Computed values

With r2SCAN+rVV10, we obtain for CH4O2N2 (space group P2_12_12_1) a C11 of 83.5 GPa, a C12 of 18.5 GPa, a C13 of 28.1 GPa, a C22 of 36.4 GPa, a C23 of 28.7 GPa and a C33 of 36.6 GPa.
With r2SCAN+rVV10, we obtain for the 119Sn nuclear gamma resonance (NGR) spectrum of SnLaBa2S5 (space group Cmc2_1) a Sn isomer shift relative to CaSnO3 or SnO2 of 2.48 mm/s, a nuclear quadrupole splitting of Sn of -1.54 mm/s, a principal component of the electric field gradient at the tin site of 16.7 ×10²¹ V/m² and an asymmetry parameter of the electric field gradient at Sn of 0.84.
Calculations on Cr4Mn3LaO12 (space group Im-3) with r2SCAN+U yield a ∂E_g/∂p of 6.7 meV/GPa, a calculated bandgap volume deformation potential α_V of -1.46 eV, a calculated slope of the minimum direct gap vs. ln(V/V_0) of -1.46 eV, a logarithmic volume derivative of the magnetic moment of 0.28 and a bulk modulus of 218 GPa.
Calculations on NbVTe4 (space group P2/m) with r2SCAN+rVV10 yield a ⟨V_Bader⟩(Nb) of 15.3 Å^3, a ⟨V_Bader⟩(V) of 11.6 Å^3 and a ⟨V_Bader⟩(Te) of 34.3 Å^3.
Calculations on BeHgS2 (space group Cm) with r2SCAN + SOC yield a hole-band spin splitting of 0.00 meV, an α (VB spin splitting) of 0.13 eV Å, an energy separation of the spin-split conduction bands of 0.00 meV and a conduction-band spin-splitting coefficient α of 0.08 eV Å.
Calculations on Sn4Ca4Ba3 (space group Immm) with DFT-r2SCAN yield a K_0 of 31 GPa.
With DFT-r2SCAN, we obtain for MoTa2Zr (space group Immm) a ρλ along the worst axis of 10.4 ×10⁻¹⁶ Ω m².
With r2SCAN+U, we obtain for Na2Co(SO4)2·4H2O (space group P2_1/c) an average QTAIM charge of Na of 0.90 e, an average QTAIM charge of Co of 1.49 e, an average QTAIM charge of H of 0.64 e, an average QTAIM charge of S of 4.07 e and an average QTAIM charge of O of -1.38 e.
Calculations on Cu3F8 (space group P2_1/c) with r2SCAN shifted to the HSE06 gap yield an index of refraction at 589 nm for light polarized 30° from the c-axis of 2.01, a refractive index along the b axis at 589 nm of 2.49 and an index of refraction at 589 nm along a principal axis tilted 56° from a of 2.74.
Calculations on AlGaCuTa (space group Pmmm) with DFT-r2SCAN yield a plasma frequency of 5.11 eV, a Fermi velocity v_F (rms) of 8.04 ×10⁵ m/s, a ρ_0 × λ of 16.4 ×10⁻¹⁶ Ω m², a lowest plasma frequency ω_p of 4.94 eV, a max. plasma freq. of 5.30 eV and a ρ_0λ along the best axis of 15.6 ×10⁻¹⁶ Ω m².
With r2SCAN+U, we obtain for UNaIBr4 (space group C2/m) a magnetization M of 0.00 μ_B/atom.
With DFT-HSE06, we obtain for Ba3AsN (space group C2/m) a calculated lowest direct bandgap of 1.58 eV and a bandgap calculated with spin–orbit coupling (SOC) of 1.55 eV.
Calculations on BaNiAl9 (space group P63/mmc) with DFT-r2SCAN yield a principal component of the electric field gradient at the nickel site of 0.66 ×10²¹ V/m², an asymmetry parameter of the electric field gradient at Ni of 0.00, a magnitude of C_Q(Ni) of 2.59 MHz and a highest ν_NQR(Ni) of 1.30 MHz.
With DFT-r2SCAN, we obtain for Mo2TlCsO8 (space group P-3m1) a volume of 20.9 Å^3/atom.
With r2SCAN+rVV10, we obtain for Pd3CaSr2Sb4 (space group P-4m2) a real part of the dielectric function at 633 nm of 2.5 and an imaginary relative permittivity (2nk) at 633 nm of 7.4.
Calculations on Ga3Pd2Li3 (space group R3m) with DFT-r2SCAN yield an unscreened Drude ħω_p of 6.88 eV, a minimum unscreened ħω_p over polarizations of 6.29 eV, a lowest bulk plasmon energy of 13.81 eV, a plasmonic FOM (−Re ε/Im ε) at 633 nm of 1.8, a solar absorptance of an opaque sample of 25 % and a visible light transmission (VLT) through a 10 nm film of 47 %.
With DFT-r2SCAN, we obtain for La2Ni2AsP (space group P-6m2) a principal component of the electric field gradient at the lanthanum site of -5.43 ×10²¹ V/m², an asymmetry parameter of the electric field gradient at La of 0.00, a magnitude of C_Q(La) of 27.0 MHz, a highest ν_NQR(La) of 5.80 MHz, a principal component of the electric field gradient at the arsenic site of -3.39 ×10²¹ V/m² and an asymmetry parameter of the electric field gradient at As of 0.00.
With r2SCAN+rVV10, we obtain for Sn2Y6TeSe3 (space group C2/m) a C46 of -11.3 GPa.
With DFT-r2SCAN, we obtain for CdTiP2O8 (space group C2/m) an electron effective mass m* of 3.60 mₑ.
Calculations on Pd2CaAsP (space group I4/mmm) with DFT-r2SCAN yield a formation energy per atom of -0.82 eV per atom.
With DFT-r2SCAN, we obtain for Ga2Pt7Sr3 (space group R-3m) a ρλ along the worst axis of 29.1 ×10⁻¹⁶ Ω m².
With DFT-r2SCAN, we obtain for Ag2Mg9Sr3 (space group Immm) a spectral reflectance R(λ) at 450 nm of 66 %, a spectral reflectance R(λ) at 550 nm of 74 %, a spectral reflectance R(λ) at 633 nm of 77 % and a spectral reflectance R(λ) at 650 nm of 77 %.
Calculations on Ir3Ba4O10 (space group Cmce) with DFT-r2SCAN yield a C11 of 177 GPa, a C12 of 71.4 GPa, a C13 of 74.7 GPa, a C22 of 203 GPa, a C23 of 74.6 GPa and a C33 of 158 GPa.
With r2SCAN+rVV10 shifted to the HSE06 gap, we obtain for NdFrSe2 (space group R-3m) a long-wavelength refractive index of 2.31, a high-frequency dielectric constant of 5.33, a refractive index n (λ = 589 nm) of 2.47, a long-wavelength birefringence of 0.069, a birefringence value (Δn) at λ = 589 nm of 0.093 and a reciprocal dispersive power of 9.4.